Calculated properties

r2SCAN on HSE06 geometries gives Mo on Ge's site in rutile GeO2 [P42/mnm] (charge +1, spin 1/2, about D2h symmetry, nucleus: O with 2 Ge at 1.91 to 1.92 Å and 1 Mo at 1.92 Å, 1.92 Å from the atom with the most spin, mean of 2 alike) (remark: in a test radical the isotropic part was over 25% off the all-electron value) a ¹⁷O isotropic hyperfine coupling constant of 2.57 MHz and an anisotropic part b of the ¹⁷O hyperfine interaction (A∥ = a_iso + 2b) of 1.30 MHz. PBEsol on HSE06 geometries predicts that the (V_O–Sc_Mg) defect complex in rock-salt magnesium monoxide (charge 0, spin 1/2, about C2v symmetry, nucleus: O with 5 Mg at 2.03 to 2.14 Å and 1 Sc at 2.21 Å, 2.21 Å from the atom with the most spin, mean of 2 alike) has a ¹⁷O isotropic hyperfine coupling constant of -6.76 MHz, an anisotropic part b of the ¹⁷O hyperfine interaction (A∥ = a_iso + 2b) of -5.77 MHz, a ¹⁷O quadrupole coupling constant of -0.70 MHz and a Voronoi atomic spin population ρ of 0.047 electrons. PBEsol on HSE06 geometries predicts that the (Si_Hf–B_Si) defect complex in tetragonal hafnium(IV) silicate [I4₁/amd, No. 141] (charge 0, spin 1/2, about C1 symmetry, nucleus: O with 1 Si at 1.59 Å and 1 Hf at 2.00 Å, 2.12 Å from the atom with the most spin) (remark: a lower, rearranged state exists) has a ¹⁷O isotropic hyperfine coupling constant of -62.8 MHz, an anisotropic part b of the ¹⁷O hyperfine interaction (A∥ = a_iso + 2b) of -46.3 MHz, a ¹⁷O quadrupole coupling constant of 4.01 MHz and a Voronoi atomic spin population ρ of 0.283 electrons. hybrid DFT (HSE06) gives interstitial Mo in alpha-Al2O3 [R-3c] (charge +2, spin 1, about S6 symmetry, nucleus: O with 4 Al at 1.81 to 1.98 Å, 4.47 Å from the atom with the most spin, mean of 6 alike) a ¹⁷O isotropic hyperfine coupling constant of -0.25 MHz, an anisotropic part b of the ¹⁷O hyperfine interaction (A∥ = a_iso + 2b) of -0.17 MHz, a ¹⁷O quadrupole coupling constant of 2.22 MHz, a quadrupole asymmetry parameter of 0.67, a Voronoi atomic spin population ρ of 0.001 electrons and a Np↑ − Np↓ in the atom's PAW sphere of 0.001 electrons. DD-PBE0 on HSE06 geometries gives the As_Ga defect in monoclinic gallium sesquioxide (charge +1, spin 1/2, on the Ga site with 4 O at a mean 1.84 Å, about Cs symmetry, nucleus: O with 1 As at 1.77 Å and 2 Ga at 1.90 to 2.11 Å, 1.77 Å from the atom with the most spin, mean of 2 alike) (remark: this charge is never the stable one) a ¹⁷O isotropic hyperfine coupling constant of -51.6 MHz, an anisotropic part b of the ¹⁷O hyperfine interaction (A∥ = a_iso + 2b) of -9.97 MHz, a ¹⁷O quadrupole coupling constant of 7.89 MHz and a Voronoi atomic spin population ρ of 0.055 electrons. DD-PBE0 on HSE06 geometries predicts that the (Liᵢ–C_Si) defect complex in α-quartz silicon(IV) oxide [P3₂21, No. 154] (charge 0, spin 1/2, about C1 symmetry, nucleus: O with 1 C at 1.35 Å and 1 Si at 1.64 Å, 1.35 Å from the atom with the most spin) has a ¹⁷O isotropic hyperfine coupling constant of -9.42 MHz, an anisotropic part b of the ¹⁷O hyperfine interaction (A∥ = a_iso + 2b) of -18.3 MHz, a ¹⁷O quadrupole coupling constant of -9.64 MHz and a Voronoi atomic spin population ρ of 0.089 electrons. hybrid DFT (HSE06) predicts that the Ir_Ti defect in rutile titanium(IV) oxide [P4₂/mnm, No. 136] (charge +2, spin 3/2, about D2h symmetry, nucleus: O with 1 Ir at 1.94 Å and 2 Ti at 2.01 to 2.02 Å, 1.94 Å from the atom with the most spin, mean of 2 alike) has a ¹⁷O isotropic hyperfine coupling constant of -1.30 MHz, an anisotropic part b of the ¹⁷O hyperfine interaction (A∥ = a_iso + 2b) of -3.34 MHz, a ¹⁷O quadrupole coupling constant of -5.82 MHz, a quadrupole asymmetry parameter of 0.36, a Voronoi atomic spin population ρ of 0.099 electrons and a s-orbital spin population in the atom's PAW sphere of 0.001 electrons. r2SCAN on HSE06 geometries gives the Ti_Y defect in C-type yttrium sesquioxide (charge +2, spin 1/2, on the Y site with 6 O at a mean 2.28 Å, about C1 symmetry, nucleus: O with 4 Y at 2.21 to 2.38 Å, 2.75 Å from the atom with the most spin) (remark: in a test radical the isotropic part was over 25% off the all-electron value) a ¹⁷O isotropic hyperfine coupling constant of -20.1 MHz and an anisotropic part b of the ¹⁷O hyperfine interaction (A∥ = a_iso + 2b) of -18.4 MHz. r2SCAN on HSE06 geometries gives the (F_O–Cl_O) defect complex in monoclinic zirconium(IV) oxide [P2₁/c, No. 14] (charge +1, spin 1/2, on the O site with 3 Zr at a mean 2.09 Å and the O site with 3 Zr at a mean 2.09 Å, about C1 symmetry, nucleus: O with 4 Zr at 2.17 to 2.26 Å, 2.17 Å from the atom with the most spin) (remark: in a test radical the isotropic part was over 25% off the all-electron value) a ¹⁷O isotropic hyperfine coupling constant of -2.62 MHz and an anisotropic part b of the ¹⁷O hyperfine interaction (A∥ = a_iso + 2b) of -2.76 MHz. r2SCAN on HSE06 geometries gives W on Hf's site in HfO2 [Pca21] (charge 0, spin 1, about C1 symmetry, nucleus: O with 1 W at 2.09 Å and 3 Hf at 2.13 to 2.25 Å, 2.09 Å from the atom with the most spin) (remark: the electron may be partly the host's own; in a test radical the isotropic part was over 25% off the all-electron value) a ¹⁷O isotropic hyperfine coupling constant of -2.33 MHz and an anisotropic part b of the ¹⁷O hyperfine interaction (A∥ = a_iso + 2b) of 2.31 MHz. DD-PBE0 on HSE06 geometries gives the (V_Zn–Ag_Zn) defect complex in wurtzite zinc monoxide [P6₃mc, No. 186] (charge +1, spin 1, about C1 symmetry, nucleus: O with 3 Zn at 1.96 to 2.00 Å and 1 Ag at 2.25 Å, 6.22 Å from the atom with the most spin) (remark: the ground state is unsure) a ¹⁷O isotropic hyperfine coupling constant of -17.4 MHz, an anisotropic part b of the ¹⁷O hyperfine interaction (A∥ = a_iso + 2b) of -12.4 MHz, a ¹⁷O quadrupole coupling constant of -4.31 MHz and a Voronoi atomic spin population ρ of 0.151 electrons. PBEsol on HSE06 geometries predicts that W on Hf's site next to interstitial O in HfZrO4 [Pc] (polar orthorhombic phase, Hf and Zr in alternate (001) planes, charge +1, spin 1/2, about C1 symmetry, nucleus: O with 2 Zr at 2.02 to 2.16 Å and 1 Hf at 2.09 Å, 2.48 Å from the atom with the most spin) (remark: this charge is never the stable one) has a ¹⁷O isotropic hyperfine coupling constant of -3.60 MHz, an anisotropic part b of the ¹⁷O hyperfine interaction (A∥ = a_iso + 2b) of -5.76 MHz, a ¹⁷O quadrupole coupling constant of 1.72 MHz and a Voronoi atomic spin population ρ of 0.034 electrons.